Calculated properties

Al_Ga defect near the interface between amorphous Al2O3 and the amorphous InGa3Zn2O8 beneath it (a-InGa3Zn2O8 side of interface 1, d = 0.3 Å) was studied in HISS (remark: one site in one model; shallow levels aren't counted), where its stable charge across the gap of amorphous InGa3Zn2O8 equals 0.00 e. a wurtzite AlN(0001) thin-film capacitor with its top and bottom Mo(110) electrodes shorted together (6 cation planes thick, bcc Mo strained to fit the film, abrupt single-domain model, at the interface that the polarization points toward) was studied in r2SCAN+rVV10 (remark: not checked against measurements), where its distance from the film's outermost cations to the electrode's first plane equals 2.58 Å, its buckling of the electrode's first plane equals 0.13 Å, its Bader charge of the nearer half of the electrode equals -3.93 e/nm², its mean Bader charge of the film's outermost N equals -2.39 e and its greatest height of the film's N beyond its outermost cations equals -0.61 Å. The reaction SiH3* + H* → SiH2* + H2(g) (elimination from an adsorbed fragment; the group's H leaves with the other site's H) at two neighbouring rebonded atoms at a step's foot (Si-SiH3 and Si-H) on H-covered Si(001)-(2×1) with rebonded SB step edges, apart from the reacting sites (4.73 nm² supercell) was studied in r2SCAN+rVV10 (remark: not checked against measurements), where its reaction energy (to the separated products) equals 1.23 eV, its reaction energy (to the adsorbed products, before desorption) equals 1.17 eV and its desorption energy of the gaseous product equals 0.06 eV. A Cl interstitial defect in cubic Al2 Pt1 (Fm-3m, No. 225) (p(HCl) = p(H2) = 1 bar, assuming no compound formation) was studied in RPBE on rescaled r2SCAN geometries (remark: not checked against measurements; a lower, broken-up form of the interstitial isn't counted), where its log10 of the solubility in Cl atoms per host atom (100 °C) equals -49.7, its log10 of the solubility in Cl atoms per host atom (400 °C) equals -28.9 and its log10 of the solubility in Cl atoms per host atom (800 °C) equals -19.2. Within PBE0-D3(BJ) on r2SCAN+rVV10 geometries, the reaction Si-H + HF → Si-F + H2 of one molecule with one Si-H bond in a-SiCN:H (21 at.% H, Si46N32C26H28) (for one reaction site picked to give a low-energy product, where H bonded to 1 Si is displaced from Si bonded to 1 H and 3 N, breaking a 1.48 Å bond) (remark: the same calculation in r2SCAN+rVV10 missed its lab check on reaction energies; the glass is a bond-switching model; this glass's gap and easiest reactions may be those of defects) is found to have a reaction energy (from the free gas and the empty glass, with the by-product removed to the gas, negative if favourable) of -1.37 eV. a perovskite SrTiO3 supercell of 4 formula units with 1 Sr replaced by Bi and another 1 by Li (configuration: lowest-energy found, stress: none, space group: Pm) was studied in r2SCAN+rVV10 (remark: not checked against measurements), where its mean bond length of Sr equals 2.666 Å, its shortest bond of Sr equals 2.468 Å, its effective coordination number of Sr equals 9.8, its largest displacement of Sr from its ideal site equals 0.30 Å, its mean bond length of Li equals 2.182 Å and its shortest bond of Li equals 2.090 Å. Within DFT (LDA), Y-doped monoclinic Hf0.5Zr0.5O2 (P21/c) with Y on 6.25% of cation sites and charge-compensating vacancies on 1.56% of O sites (on a (001) polar-phase template at -2% epitaxial strain, in its own energetically favored orientation, one Hf15Zr15Y2O63 quasirandom configuration) (remark: not checked against measurements) is found to have a shortest edge of the pseudocubic cell of 4.912 Å, a middle edge of the pseudocubic cell of 5.103 Å and a longest edge of the pseudocubic cell of 5.339 Å. gaseous SnH3(OH) (name: trihydrido(hydroxo)tin) was studied in ωB97M-V//ωB97X-D3(BJ) (remark: not checked against measurements), where its vertical ionization energy equals 10.76 eV and its adiabatic ionization energy equals 10.23 eV. hexagonal Al1 C3 Nb4 (P6_3/mmc, No. 194) (after r2SCAN structural relaxation) was studied in LAK, where its mean Fermi velocity equals 4.28 ×10⁵ m/s. CH3CH(ads) → CH3(ads) + CH(ads) on γ-TiAl(110) with Al termination was studied in rev-vdW-DF2 (remark: this method missed its lab check), where its activation barrier from the adsorbed reactant equals 1.42 eV. an isolated neutral Cr–Mo atom pair (most stable electronic state found, E = 0 for the dissociated atoms) was studied in scalar-relativistic r2SCAN (remark: not checked against measurements), where its interaction energy (2 Å apart) equals -1.307 eV. H_i in a-Ga-Zn-O (Ga:Zn = 1:1) (structure 6, 162 atoms per cell) was studied in r2SCAN + transition-state theory (remark: a learned potential made the glass; the activation energy is too high, to judge by measurements), where its log10 of the defect's diffusivity in cm²/s (charge +1, at 100 °C) equals -17.0, its log10 of the defect's diffusivity in cm²/s (charge +1, at 200 °C) equals -13.8, its log10 of the defect's diffusivity in cm²/s (charge +1, at 300 °C) equals -11.8 and its log10 of the defect's diffusivity in cm²/s (charge +1, at 400 °C) equals -10.3.